Se2W, Se primary knock-on atom (PKA), 2H phase, CN = 3 (W), 150-atom supercell, T = 0 K, r2SCAN+rVV10 lattice parameters, v₀ ∥ [0.7 0.3 -1 0.48], 31° from a bond axis, miss distance 0.9 Å to the Se atom 4.6 Å ahead, single MD trajectory, 67.5 eV PKA; r2SCAN molecular dynamics; time to peak potential energy: 129.0 fs; displacement of the primary knock-on atom from its lattice site at maximum potential energy: 6.03 Å; shortest Se-Se interatomic distance in the supercell during the trajectory: 1.78 Å; minimum Se–W pair separation r_min attained in the simulation box: 1.59 Å; shortest W-W interatomic distance in the supercell during the trajectory: 2.06 Å